Computed values

With r2SCAN, we obtain for In₂Sc₄O (No. 139) a unit cell dimension a of 4.329 Å, a lattice constant c of 15.29 Å, a mass density of 4.933 g/cm3 and a mean nearest-neighbour distance of 2.495 Å.